According to r²SCAN, YAl2 (yttrium dialuminide) [Cmmm] has a magnetic moment of 0.00 Bohr magnetons per atom.
At the r²SCAN level, Bi2Ca2Sr2O [I4/mmm] shows a rigidity modulus of 32 GPa and an E-modulus of 78 GPa.
At the r²SCAN level, Sc2CoAl8 [P4/mmm] shows a formation enthalpy of -0.48 eV/atom.
At the learned potential, on a structure that it relaxed and DFT didn't level, the (0001) Ti3ZnN2 surface [P63/mmc] shows an adsorption energy of CO predicted by a machine-learned interatomic potential on its own optimized structure, with no DFT optimization of -2.65 eV.
According to r²SCAN, Au4Cu3 [I4/mmm] has a mass density of 15.52 g/cm³, an energy relative to competing phases of 22 meV/atom, a cohesive energy Ec of 3.63 eV/atom and a total DOS at the Fermi energy of 0.28 per eV per atom.
According to r2SCAN+rVV10, NiAl31Bi16Sb16 [C2] has a rigidity modulus of 28 GPa and an E-modulus of 71 GPa.
At the r²SCAN level, Al4Mn3La12Se28 [P1] shows a formation enthalpy of -1.86 eV/atom.
According to RPBE, the (011) Au6Cu5 surface [Immm] has a specific surface energy of 0.73 J/m².
According to r2SCAN+U, MoLa2O6 [I41/acd] has a formation enthalpy of -3.15 eV/atom.
At the r²SCAN level, the (101) TcNb3 surface [P4/mmm] shows a specific surface energy of 2.86 J/m².
According to derived from HSE06, and from the study of self-trapping (r2SCAN, with the carrier's self-interaction removed), LiMoO6P [Pna21] has a calculated Eg − STH level depth of 2.13 eV.
At the r²SCAN level, CuTb4S3 [R-3m] (elements: metals) (remark: another defect is cheaper) shows a lowest E_f (antisite pair) of 4.77 eV.
According to r²SCAN, Sn2Mg4Ca [P42/mnm] has a rigidity modulus of 23 GPa and an E-modulus of 59 GPa.
According to r²SCAN, AgSe2 [Pa-3] has a mass density of 6.37 g/cm³, an energy relative to competing phases of -22 meV/atom, a cohesive energy Ec of 2.73 eV/atom and a total DOS at the Fermi energy of 0.50 per eV per atom.
According to revTPSS, Al5Pd6 [Immm] has a magnetic moment of 0.00 Bohr magnetons per atom.
At the r²SCAN level, a neutral Ga-site vacancy in Ga6La4O15 [Ima2] shows a net magnetic moment of the vacancy supercell relative to the pristine supercell of 1 Bohr magnetons.
According to r²SCAN, Ag2ZnGeS4 [I-42m] has a r2SCAN electronic dielectric constant of 6.57.
At the GGA-PBEsol level, the (101) surface of Nb2Cr2C3 [C2/m] (no spin) shows a WF of 3.91 eV.
According to r2SCAN+U, the (001) surface of BaMn(AsO4)2 [C2/m] has a specific surface energy of 0.77 J/m².
At the r²SCAN level, the (110) Ni5Th2B4 surface [C2/m] (no spin) shows a specific surface energy of 1.85 J/m².
According to r²SCAN, a neutral S-site vacancy in Bi2Sr2S5 [P-3m1] has a net magnetic moment of the vacancy supercell relative to the pristine supercell of 0.00 Bohr magnetons.
According to r²SCAN, Sn3Be8WSi4P16 [I-4] has a mass density of 3.50 g/cm³, an energy relative to competing phases of 91 meV/atom and a cohesive energy Ec of 4.08 eV/atom.
At the r²SCAN level, CuSc2Sb4 [P-4m2] shows a volume of 23.1 Å³ per atom.
According to r²SCAN, Gd3B2N4 [Immm] has a volume of 12.4 Å³ per atom.